Calculated properties

According to HSE, AlCa3N3 (#123) has an E_f of -0.7 eV/atom.
At the GGA-PBEsol level, Ac2O3 (P-3m1) shows a computed smallest direct gap of 3.828 eV.
At the HSE level, Ti4Nb7Mo (I4/mmm) shows a lowest Γ-point phonon frequency excluding acoustic modes (imaginary reported as negative) of -109.7 cm⁻¹.
According to optB88-vdW, PdAg2Cu (#139) has an E_f of 0.0 eV/atom.
According to HISS, Sn5PbAs6 (Cm) has a computed smallest direct gap of 0.422 eV.
According to PET-OMat-S+D3(BJ) (machine-learned potential), 2H-ScCuO2 (P63/mmc) (+1% uniaxial strain along [0001]) has an E_strain of 1.228 meV per atom and an axial stress under uniaxial loading (tensile positive) of 3.095 GPa.
At the GGA-PBEsol level, MoNbTi2Si4 (#25) (remark: without LO-TO splitting) shows a maximum zone-center phonon frequency (no LO-TO splitting) of 426 cm⁻¹.
According to rVV10, InGa3Te3S (P3m1) (-1% biaxial strain in the (0001) plane) (remark: without LO-TO splitting) has a maximum zone-center phonon frequency (no LO-TO splitting) of 272 cm⁻¹.
According to PBEsol+U, VMgO3 (#63) (under uniaxial strain of -3% in the [001] direction, other dimensions fixed) has a net magnetic moment μ of 0.2 μB per atom.
At the GGA-PBEsol level, V2TiSi2 (#127) shows a DOS near EF (about ±0.2 eV) of 0.379 states/eV per atom, a polycrystalline shear modulus in the Voigt-Reuss-Hill approximation of 125.2 GPa, a VRH Young's modulus of 306.7 GPa, an elastic stiffness constant C11 of 363.4 GPa, an elastic stiffness constant C12 of 111.3 GPa and an elastic stiffness constant C13 of 108.7 GPa.
According to DD-RSH-CAM, CaBaSe2 (#194) has a computed smallest direct gap of 3.764 eV.
According to WC, Cu2CdSiS2Se2 (C2) (remark: doubtful: it includes the strain energy of another functional's geometry) has an E_f of -0.4 eV/atom.